Compound & Symmetry & System & Theory & Remark & Principal component of A(¹⁷⁷Hf) with the smallest absolute value [MHz] & Intermediate-magnitude principal value of the ¹⁷⁷Hf hyperfine tensor [MHz] & Largest-magnitude principal value of the ¹⁷⁷Hf hyperfine tensor [MHz] \\
\hline
monoclinic HfO2 & P21/c & Sc on Hf's site next to interstitial H, charge -1, spin 1/2, about C1 symmetry, nucleus: Hf with 7 O at 2.04 to 2.24 Å, 3.38 Å from the atom with the most spin & hybrid DFT (HSE06) & hardly checked against measurements for such a metal; this charge is never the stable one; the orbital term is left out, and may be large; the isotropic part lacks core polarization & 21.9 & 24.7 & 24.8 \\